Calculated properties

Crystal	Space group	Method	Result
Ag3SBr3Cl	C2	r2SCAN+rVV10	theoretical smallest valence-to-conduction band separation at the same k-point 0.98 eV
RbCl3	I4/mcm	r2SCAN+rVV10	crystallographic density D_x 2.66 g/cm^3; decomposition energy (negative if stable) 34 meV atom⁻¹; cohesive energy E_c 2.46 eV/atom